Simulation summary

Task: estimate the rev-vdW-DF2//r²SCAN+rVV10 result for the reaction Ga* + 3 F* + 2 HNMe2(g) → Ga vacancy + GaF(NMe2)2(g) + 2 HF(g) at a top Ga atom (originally bonded to 6 F) on hexacoordinate site on the (01-12) face of GaF3 (2.01 nm² supercell) (remark: r2SCAN+rVV10 missed its lab check on which materials etch).
Answer: overall reaction energy per removed atom 4.31 eV

Q: What does rev-vdW-DF2//r²SCAN+rVV10 give for SiH3(NMe2) adsorbed on bare tetragonal SrTiO3(001), SrO-ended (molecular adsorption, coverage 0.83 nm⁻²) (remark: not checked against measurements; the real surface's reconstruction is left out)?
A: The adsorption energy, defined as E(adsorbate/surface) − E(surface) − E(free adsorbate) is -1.82 eV.

Q: What does PBE0-D3(BJ)//ωB97X-D3(BJ) give for the gas-phase ion-pair formation e⁻ + As(NMe2) → As⁻ + NMe2⁺ (rearranged) + e⁻ (remark: not checked against measurements; a ground state's spin is unsure)?
A: The reaction threshold energy from thermochemistry at 0 K is 7.30 eV.

Task: estimate the r2SCAN meta-GGA result for interstitial C in Ni2Al3 (P-3m1) (another low site, C next to 5 Al, host Ni displaced off the lattice sites, 0.71 Å from the nearest ideal Ni site).
Answer: C Bader charge -2.67 e and volume of the C atom's Bader basin 19.6 Å3

Task: estimate the r2SCAN meta-GGA result for a Zn atom (with a share of the trapped electrons; neighbours O at 1.96, 1.96 and 2.13 Å; nearest metal In at 2.61 Å; 4.0 Å from the defect) at interstitial H (charge -1; as a hydroxyl; nearest metals Zn at 2.3 Å, Zn at 2.3 Å, Zn at 2.5 Å, Zn at 2.5 Å and In at 2.6 Å) in In-Zn-O in the amorphous phase (In:Zn at. ratio 1:5) (remark: such values missed their lab check; a learned potential made the glass; it may ionize in a larger cell; metals trap two of the electrons, and in HSE06 such forms are almost never as stable as charge +1).
Answer: ⁶⁷Zn NQCC (C_Q) 17.7 MHz and ηQ 0.57

Q: What does B2GP-PLYP-D3(BJ)//ωB97X-D3(BJ) give for the gas-phase dissociation BMe2Ph → BMe2 + Ph (remark: not checked against measurements)?
A: The BDE at 0 K is 4.98 eV.

Q: What does DFT (PBEsol) give for the band of the bend of OH bonded to Ga and In (the higher in wavenumber of 2 such; one mode per cell) at the reacting site before the step O-AlCl2* + H2O → O-AlCl(OH)* + HCl (earlier: AlCl3 monomer binds at O-H and loses Cl as HCl) on a-InGaZnO4 (6.9 OH/nm²) (1.2 nm² surface cell) (remark: not checked against measurements; one small patch, and a learned potential made the glass)?
A: The IR intensity per cell from the dynamic dipole normal to the surface is 3.4 km/mol.

Task: estimate the RPBE//rev-vdW-DF2 result for atomic O adsorbed on Si-terminated Mo3Si(110) precovered with 11.1 C per nm² (1.35 nm² cell) (remark: the same calculation in rev-vdW-DF2 missed its lab check on clean surfaces; the surface itself rearranges; the layer rearranges into a lower form than its reference; may include a further rebuilding of the surface).
Answer: reaction energy of formation from gaseous H2O and gaseous H2 -0.53 eV and change in adsorption energy relative to the clean surface (positive = weaker binding) -0.28 eV

Task: estimate the r²SCAN+rVV10//rev-vdW-DF2 result for adsorbed SiH4 on tetragonal WSi2(112) (Si termination, 14.5 O/nm² preadsorbed) (supercell area of 1.24 nm²) (remark: the same calculation in rev-vdW-DF2 missed its lab check on clean surfaces; the surface itself rearranges; the layer has a lower arrangement that the search missed; may include a further rebuilding of the surface; it binds differently on the clean surface).
Answer: change in adsorption energy relative to the clean surface (positive = weaker binding) -0.15 eV

Task: estimate the r²SCAN+rVV10 on rescaled r²SCAN geometries result for O bound to the Ta vacancy in tantalum disilicide (P6_222, no. 180) (O coordination: 3 Si, incl. E_f(V_Ta) vs. elemental Ta, O source: O2 gas) (remark: not checked against measurements).
Answer: dissolution energy neglecting zero-point vibrations 1.48 eV and energy of solution corrected for zero-point vibrations using r2SCAN frequencies 1.51 eV

Q: What does HSE06 hybrid DFT give for F on N's site with added H near the interface of Al2O3 on GaN(0001) (in the GaN, 4.7 Å away from interface 1 with Al2O3, gallium face (0001)) (remark: one site in one model; its depth differs with its charge; not checked against measurements)?
A: The binding energy of H relative to a free H atom (positive if bound), charge state +2 before and after binding is 0.09 eV and the H binding energy Eb (free-atom reference, EF at the GaN VBM, positive = bound) is 2.67 eV.

Q: What does r²SCAN molecular dynamics give for one impact of a neutral 75 eV Ar atom on fluorinated monoclinic HfO2(-111), with 18.3 F per nm² (incident along the normal, on a line that passes 1.14 Å from F 1.0 Å above the top and 1.30 Å from Hf 0.5 Å below the top, slab at 0 K) (remark: one trajectory, not a mean)?
A: The largest depth attained by Ar along the inward normal from the uppermost host atom (negative above it) is 2.17 angstrom, the minimum projectile–F distance along the trajectory is 1.50 angstrom, the minimum projectile–Hf distance along the trajectory is 1.73 angstrom, the minimum projectile–O distance along the trajectory is 1.38 angstrom, the max. recoil energy (target O atoms) is 17.85 eV and the max. recoil energy (target Hf atoms) is 6.15 eV.

Q: What does r²SCAN+rVV10 with HSE06 band edges give for a substitutional Cu impurity at the Cd site in Mg3CdTe4 (P-43m, no. 215) (alloy with an ordered atomic arrangement) (remark: spin-orbit coupling matters here, and is left out; less sure for a partly filled d or f shell; the host's gap may be too narrow; this method missed its lab check)?
A: The transition level ε(+/0) measured from the VBM is 0.26 eV, the transition level ε(+/0) measured down from the CBM is 2.49 eV, the transition level ε(0/-) measured from the VBM is 0.89 eV and the transition level ε(0/-) measured down from the CBM is 1.86 eV.

Q: What does r²SCAN+rVV10 give for the band of the antisymmetric deformation of CH3 bonded to C (2 modes per cell) at the reacting site after the step Pt(MeCp)Me3 → Pt(MeCp)Me2* + Me* on Ru(0001), with a quarter layer of O in hcp hollows (2×2) (1.0 nm² cell) (remark: the product may have lower forms)?
A: The proportion of the band due to the named motion is 79 %.

Task: estimate the r2SCAN meta-GGA result for V at the coincidence interface of Cu(111) with Ta-terminated WC-type TaN(0001) (substituting on the most open Cu site, one solute atom per 0.66 nm², matched at 4:3 surface cells, rotated by 30°, TaN strained by -0.6% and -0.6%) (remark: not checked against measurements; an idealized interface, with no sites tried inside the TaN).
Answer: segregation energy relative to a substitutional site in bulk Cu (negative = favorable segregation) -0.50 eV

Task: estimate the PW6B95-D3(BJ)//ωB97X-D3(BJ) result for the reactant-side complex (gas-phase ligand exchange, TaH(CH3)2Cl2 + BH3 → TaH2(CH3)Cl2 + BH2CH3) (spin-zero state) (remark: not checked against measurements).
Answer: relative enthalpy at 298 K (vs. separated reactants) -155.4 kJ/mol